Formula, Space group, Functional, Remark, Energy of mixing from PbSe and PbS in the Fm-3m structure [meV/atom]
ordered PbSe0.5S0.5, "P4/mmm, No. 123", PBE, doubtful: it includes the strain energy of another functional's geometry, 11.95